First-principles data

## gaseous TiCp(OH)3, name: (cyclopentadienyl)trihydroxotitanium
G0W0@ωB97X-D3(BJ)//ωB97X-D3(BJ) results
remark: not checked against measurements
binding energy of occupied level 13, counted from the highest, with levels of like energy grouped: 22.9 eV
binding energy of occupied level 14, counted from the highest, with levels of like energy grouped: 27.4 eV
binding energy of occupied level 15, counted from the highest, with levels of like energy grouped: 29.5 eV

## gaseous Ta(NtBu)(NH2)3, name: triamido(tert-butylimido)tantalum
G0W0@ωB97X-D3(BJ)//ωB97X-D3(BJ) results
remark: not checked against measurements
binding energy of occupied level 13, counted from the highest, with levels of like energy grouped: 17.3 eV
binding energy of occupied level 14, counted from the highest, with levels of like energy grouped: 22.0 eV
binding energy of occupied level 15, counted from the highest, with levels of like energy grouped: 22.3 eV
binding energy of occupied level 16, counted from the highest, with levels of like energy grouped: 25.6 eV
binding energy of occupied level 17, counted from the highest, with levels of like energy grouped: 26.1 eV

## gaseous TaCl4(NHMe), name: tetrachloro(methylamido)tantalum
G0W0@ωB97X-D3(BJ)//ωB97X-D3(BJ) results
remark: not checked against measurements
binding energy of occupied level 13, counted from the highest, with levels of like energy grouped: 15.6 eV
binding energy of occupied level 14, counted from the highest, with levels of like energy grouped: 15.8 eV
binding energy of occupied level 15, counted from the highest, with levels of like energy grouped: 17.2 eV
binding energy of occupied level 16, counted from the highest, with levels of like energy grouped: 22.5 eV
binding energy of occupied level 17, counted from the highest, with levels of like energy grouped: 24.6 eV
binding energy of occupied level 18, counted from the highest, with levels of like energy grouped: 25.2 eV